r2SCAN predicts that Ti₄CuInC₂ (space group P6̄m2) has a R(450 nm) of 46 %, a R(550 nm) of 46 %, a R(633 nm) of 44 % and a R(650 nm) of 44 %.
r2SCAN gives LaFeAl9 (space group P63/mmc) a R(450 nm) of 65 %, a R(550 nm) of 67 %, a R(633 nm) of 65 % and a R(650 nm) of 65 %.
r2SCAN predicts that MgHf3N (space group Cmcm) has a R(450 nm) of 47 %, a R(550 nm) of 51 %, a R(633 nm) of 51 % and a R(650 nm) of 51 %.
r2SCAN gives RuPtP (space group Pnma) a R(450 nm) of 44 %, a R(550 nm) of 52 %, a R(633 nm) of 54 % and a R(650 nm) of 54 %.
r2SCAN gives LaNiRhGa (space group R3m) a R(450 nm) of 51 %, a R(550 nm) of 60 %, a R(633 nm) of 55 % and a R(650 nm) of 54 %.
r2SCAN predicts that Sc₅Zn₄Ga (space group P4/mmm) has a R(450 nm) of 48 %, a R(550 nm) of 51 %, a R(633 nm) of 54 % and a R(650 nm) of 54 %.
r2SCAN gives Lu₃CdN (space group Pm3̄m) a R(450 nm) of 48 %, a R(550 nm) of 47 %, a R(633 nm) of 42 % and a R(650 nm) of 42 %.
r2SCAN predicts that Y₂Ag₃AuAl₄ (space group P4̄m2) has a R(450 nm) of 45 %, a R(550 nm) of 41 %, a R(633 nm) of 57 % and a R(650 nm) of 62 %.
r2SCAN predicts that Ba₂IrZn₃Sn₄ (space group P4̄m2) has a R(450 nm) of 46 %, a R(550 nm) of 59 %, a R(633 nm) of 59 % and a R(650 nm) of 58 %.
r2SCAN gives Ti₆CrRh₅ (space group Cmmm) a R(450 nm) of 47 %, a R(550 nm) of 58 %, a R(633 nm) of 60 % and a R(650 nm) of 59 %.
r2SCAN predicts that MgPtAs (space group F-43m) has a R(450 nm) of 35 %, a R(550 nm) of 31 %, a R(633 nm) of 44 % and a R(650 nm) of 46 %.
r2SCAN gives AgAu₅ (space group Cmmm) a R(450 nm) of 41 %, a R(550 nm) of 65 %, a R(633 nm) of 93 % and a R(650 nm) of 94 %.
r2SCAN+rVV10 gives Ga₂GeBi (space group I4̄2d) a R(450 nm) of 33 %, a R(550 nm) of 31 %, a R(633 nm) of 36 % and a R(650 nm) of 37 %.
r2SCAN gives Sr₂Ga₃Si₂ (space group C2/m) a R(450 nm) of 54 %, a R(550 nm) of 50 %, a R(633 nm) of 50 % and a R(650 nm) of 50 %.
r2SCAN predicts that Ti₄AlC₂Sb (space group P6̄m2) has a R(450 nm) of 39 %, a R(550 nm) of 48 %, a R(633 nm) of 52 % and a R(650 nm) of 54 %.
r2SCAN+rVV10 gives La₃ScTe₄ (space group Cmmm) a R(450 nm) of 16 %, a R(550 nm) of 16 %, a R(633 nm) of 24 % and a R(650 nm) of 25 %.
r2SCAN gives La₄RuIr (space group C2/c) a R(450 nm) of 46 %, a R(550 nm) of 48 %, a R(633 nm) of 49 % and a R(650 nm) of 51 %.
r2SCAN predicts that Mg₂Pd₅ZnB₂ (space group P4/mbm) has a R(450 nm) of 50 %, a R(550 nm) of 51 %, a R(633 nm) of 64 % and a R(650 nm) of 67 %.
r2SCAN gives Cu₂AuZn (space group Pmm2) a R(450 nm) of 50 %, a R(550 nm) of 71 %, a R(633 nm) of 88 % and a R(650 nm) of 89 %.
r2SCAN predicts that Y₃Ni₄Ge₂Si₂ (space group Immm) has a R(450 nm) of 47 %, a R(550 nm) of 45 %, a R(633 nm) of 47 % and a R(650 nm) of 48 %.
r2SCAN gives Ti₂VGaC (space group P4/mmm) a R(450 nm) of 55 %, a R(550 nm) of 49 %, a R(633 nm) of 48 % and a R(650 nm) of 49 %.
r2SCAN gives Ba₃Cu₂Zn (space group P4/mmm) a R(450 nm) of 54 %, a R(550 nm) of 37 %, a R(633 nm) of 33 % and a R(650 nm) of 37 %.
r2SCAN gives HfRuRh2B (space group P4/mmm) a R(450 nm) of 50 %, a R(550 nm) of 44 %, a R(633 nm) of 49 % and a R(650 nm) of 50 %.
r2SCAN predicts that YMg₅Ir₂ (space group Immm) has a R(450 nm) of 54 %, a R(550 nm) of 61 %, a R(633 nm) of 63 % and a R(650 nm) of 64 %.